First-principles data

Task: estimate the r²SCAN+rVV10//rev-vdW-DF2 result for the reaction Ti(CH3)Br3* + H* → TiBr3* + CH4* on Al-terminated Al3Ti(110) (remark: this method puts whole depositions too far uphill; may include the slab's own magnetism; the program warned about an electronic state).
Answer: ΔrE for separately adsorbed species -0.31 eV

Q: What does r²SCAN+rVV10 give for an unsupported (100) nanosheet comprising 6 cationic layers of orthorhombic Pbcn-HfO2 (indices based on a 4.9 × 5.7 × 5.2 Å unit cell, bare surfaces) (remark: not checked against measurements)?
A: The tensile surface stress along the 5.20 Å in-plane lattice vector (compression negative) is -3.98 N/m, the surface stress f⊥ (perpendicular to the 5.20 Å cell edge, positive for tension) is -0.75 N/m and the magnitude of the surface shear stress along the 5.20 Å cell edge is 0.00 N/m.

Q: What does r²SCAN ΔSCF on r²SCAN+rVV10 geometries give for an Al atom (in C6H19AlN3; bonded to 3 N, and to Si of the surface) of reacted Al(NMe2)3 (turned into C6H19AlN3 (with H from the slab, on Si)) on hydrogen-passivated Si(100)-2×1 surface with a single H on every dimer atom (areal coverage of 0.85 per square nanometer) (remark: its lab check passed, but had no case like this; its calibration, in a metal, may not carry over; other products may be lower)?
A: The Al 2p3/2 core ionization energy (relative to the vacuum level of the surface with no adsorbate, calibrated using one experimental peak) is 77.51 eV.

Q: What does optB88-vdW//rev-vdW-DF2 give for the reaction HCOO* → CO2* + H* on Cu(111) (remark: the same calculation in rev-vdW-DF2 missed its lab check)?
A: The Ea from the adsorbed reactant is 1.14 eV.

Q: What does LAK ΔSCF on r²SCAN geometries give for a Zn atom (neighbours O at 1.81, 1.91 and 1.94 Å; nearest metal Zn at 2.97 Å; 2.58 Å from the defect) at interstitial H (charge +1; as a hydroxyl; nearest metals Ga at 2.5 Å, Ga at 2.5 Å, Zn at 2.6 Å, In at 2.9 Å and In at 3.2 Å) in amorphous InGaZnO4 of low density (4.75 g/cm³) (remark: not checked against measurements; a learned potential made the glass; the structure isn't a minimum in HSE06; without the cell's charged background, about 0.2 eV higher per unit of positive charge)?
A: The Zn 2p binding energy relative to the average for zinc in the defect-free film is 0.56 eV.

Q: What does r²SCAN+rVV10//rev-vdW-DF2 give for Al(N(CH3)2)Cl bound to the mixed Al–Sc termination of Al3Sc(111) (remark: the same calculation in rev-vdW-DF2 missed its lab check)?
A: The formation energy relative to Al(s), CH4(g), NH3(g), HCl(g) and H2(g) is -0.73 eV.

Task: estimate the CCSD(T)//ωB97X-D3(BJ) result for the gas-phase dissociative electron attachment e⁻ + mmp → CH3OCH2C(CH3)2 + O⁻ (parent molecule: 1-methoxy-2-methyl-2-propoxyl radical) (remark: not checked against measurements).
Answer: thermodynamic threshold (T = 0 K) 2.55 eV

Task: estimate the r²SCAN ΔSCF result for C on O's site next to Cl on O's site in monoclinic ZrO2 in P21/c (charge -1, on the O site with 4 Zr at 2.15 to 2.27 Å and the O site with 3 Zr at 2.05 to 2.16 Å, atom: Cl with 4 Zr at 2.43 to 2.93 Å, 7 O at 2.60 to 3.05 Å and 1 C at 2.82 Å, part of the defect) (remark: such values missed their lab check, which had only other elements).
Answer: Cl 2p BE shift referenced to the chlorine-on-oxygen defect with charge +1 -0.69 eV, initial-state contribution to the Cl 2p core-level shift relative to substitutional Cl on the O site in charge state +1 -0.59 eV and final-state contribution to the Cl 2p core-level shift relative to Cl on the O site in charge state +1 -0.10 eV